Computed values

| formula | case | theory | remark | solute segregation energy, referenced to a substitutional site in bulk RuAl (negative values favour segregation) [eV] |
|---|---|---|---|---|
| Sn substituting for Al at the Σ3 (112)[1-10] symmetric tilt grain boundary in RuAl with the CsCl structure | replacing the most tightly squeezed aluminum atom, one solute atom for every 0.87 nm² | r²SCAN | not checked against measurements; the host has moments that may be an artifact | 0.04 |